crystal, symmetry, case, theory, remark, result, expt.
tetragonal In3AuBi4, No. 121, -, PBEsol, -, lowest optical phonon frequency at Γ (imaginary shown as negative) 20.78 cm⁻¹, -
cubic V3Si, -, -, HISS, -, lowest optical phonon frequency at Γ (imaginary shown as negative) 78.34 cm⁻¹, -
tetragonal CaAg2Ge2, No. 139, -, PET-MAD-S 1.6 (machine-learned potential), -, lowest optical phonon frequency at Γ (imaginary shown as negative) 64.13 cm⁻¹, -
trigonal La3As2S, No. 164, -, MACE-MPA-0 (machine-learned potential), -, lowest optical phonon frequency at Γ (imaginary shown as negative) 74.87 cm⁻¹, -
Cs2HgGeSe4, I-42m, -1.2% uniaxial strain along [110], r²SCAN, -, lowest optical phonon frequency at Γ (imaginary shown as negative) 33.42 cm⁻¹; mean clamped-ion dielectric constant 5.096; mean long-wavelength refractive index 2.257, -
ZrPtNi4, F-43m, at 5 GPa, EAM (force field), -, lowest optical phonon frequency at Γ (imaginary shown as negative) 100.9 cm⁻¹, -
orthorhombic SnO2, No. 61, -, r²SCAN, -, lowest optical phonon frequency at Γ (imaginary shown as negative) 90.99 cm⁻¹; mean clamped-ion dielectric constant 4.023; mean long-wavelength refractive index 2.006, "SnO2 (P42/mnm): electronic permittivity = 4.1 (approximate value), refractive index = 2 (mean index)"
monoclinic CaCdSn3O8, No. 8, -, r²SCAN, -, lowest optical phonon frequency at Γ (imaginary shown as negative) 107.2 cm⁻¹; mean clamped-ion dielectric constant 3.709; mean long-wavelength refractive index 1.926, -
LiC2HO2, P-1, +1.5% uniaxial strain along [100], r²SCAN, -, lowest optical phonon frequency at Γ (imaginary shown as negative) 109.0 cm⁻¹; mean clamped-ion dielectric constant 2.641; mean long-wavelength refractive index 1.625, -
orthorhombic Ti2Zn2Sn, No. 65, -, PBEsol, -, lowest optical phonon frequency at Γ (imaginary shown as negative) 90.84 cm⁻¹; electron-phonon coupling parameter 0.270; electronic MFP λe (T = 300 K) 4.094 nm, -
tetragonal ZnPb2HgS4, No. 111, -, PBEsol, -, lowest optical phonon frequency at Γ (imaginary shown as negative) 29.15 cm⁻¹, -
monoclinic ordered Sn0.2Si0.4Ge0.4, No. 8, under an applied pressure of 1.5 GPa, PBEsol, -, lowest optical phonon frequency at Γ (imaginary shown as negative) 50.29 cm⁻¹, -
ScInS2, R3m, -, PBEsol, -, lowest optical phonon frequency at Γ (imaginary shown as negative) 47.79 cm⁻¹, -
tetragonal In2GaP3, No. 119, "biaxial ε∥ = -1.5%, (001) plane", r²SCAN, -, "lowest optical phonon frequency at Γ (imaginary shown as negative) 66.44 cm⁻¹; average κL at 300 K 43.22 W/(m·K); phonon thermal conductivity perpendicular to the c-axis at 300 K 47.26 W/(m·K); mean phonon thermal conductivity κph at 300 K, excluding phonon-isotope scattering 44.35 W/(m·K)", -
monoclinic Cu4AlGaS6, No. 8, "biaxial ε∥ = -1.2%, (001) plane", PBEsol, -, lowest optical phonon frequency at Γ (imaginary shown as negative) 71.18 cm⁻¹, -
cubic ZnV2N4, No. 227, cell parameters taken from ZnTa2N4, PBEsol, -, lowest optical phonon frequency at Γ (imaginary shown as negative) -452.7 cm⁻¹, -
MgHgSe2, P3m1, -, PET-MAD-S 1.6 (machine-learned potential), -, lowest optical phonon frequency at Γ (imaginary shown as negative) 24.52 cm⁻¹, -
cubic MgAuIn, No. 216, -, LDA, -, lowest optical phonon frequency at Γ (imaginary shown as negative) 135.5 cm⁻¹, -
rhombohedral As4Se3, No. 166, under an applied pressure of 3 GPa, rVV10, -, lowest optical phonon frequency at Γ (imaginary shown as negative) 39.78 cm⁻¹, -
trigonal ReFePd, No. 156, -, PBEsol, not the ground state; doubtful, lowest optical phonon frequency at Γ (imaginary shown as negative) 83.74 cm⁻¹, -
tetragonal SnSe3, No. 123, -, vdW-DF3-opt1, doubtful, lowest optical phonon frequency at Γ (imaginary shown as negative) 53.96 cm⁻¹, -
rhombohedral GaBiSbInO6, No. 146, under an applied pressure of 2 GPa, PBEsol, -, lowest optical phonon frequency at Γ (imaginary shown as negative) 92.69 cm⁻¹; mean clamped-ion dielectric constant 5.952; mean long-wavelength refractive index 2.440; birefringence Δn (ne − no) -0.115, -
rhombohedral BaHgS2, No. 166, -, PET-OMat-S (machine-learned potential), -, lowest optical phonon frequency at Γ (imaginary shown as negative) 55.51 cm⁻¹, -
trigonal CaMg2P2, No. 164, -, PET-OMat-S (machine-learned potential), -, "lowest optical phonon frequency at Γ (imaginary shown as negative) 158.0 cm⁻¹; average κL at 300 K 6.527 W/(m·K); phonon thermal conductivity perpendicular to the c-axis at 300 K 6.793 W/(m·K); κL along the c axis at 300 K 5.994 W/(m·K); mean phonon thermal conductivity κph at 300 K, excluding phonon-isotope scattering 6.664 W/(m·K)", -
TlTeH, P-1, +0.8% biaxial strain in the (100) plane, rVV10, doubtful: the result may have an error that comes from the set-up or the analysis, lowest optical phonon frequency at Γ (imaginary shown as negative) -124.0 cm⁻¹, -
ZrTi3S8, R-3m, -, PBEsol, -, lowest optical phonon frequency at Γ (imaginary shown as negative) -51.87 cm⁻¹, -
chalcopyrite ZnSnAs2, -, "biaxial ε∥ = +0.5%, (001) plane", r²SCAN, -, lowest optical phonon frequency at Γ (imaginary shown as negative) 66.30 cm⁻¹, -
Ta2Co3Cu, R-3m, -, PBEsol, -, lowest optical phonon frequency at Γ (imaginary shown as negative) -83.51 cm⁻¹, -
tetragonal RbLiGa2S4, No. 82, "biaxial ε∥ = +3%, (100) plane", r²SCAN, -, lowest optical phonon frequency at Γ (imaginary shown as negative) -57.47 cm⁻¹, -
rhombohedral In5Ga2Sb3As4, No. 160, "-3.6% strain along the [0001] axis, no transverse cell relaxation", r²SCAN, -, lowest optical phonon frequency at Γ (imaginary shown as negative) 22.06 cm⁻¹, -
tetragonal ScPt2Zn, No. 139, -, HSE06, -, lowest optical phonon frequency at Γ (imaginary shown as negative) 100.8 cm⁻¹, -
trigonal MgZn5O6, No. 164, -, r2SCAN+D4, -, lowest optical phonon frequency at Γ (imaginary shown as negative) 69.44 cm⁻¹; mean clamped-ion dielectric constant 4.374; mean long-wavelength refractive index 2.091, -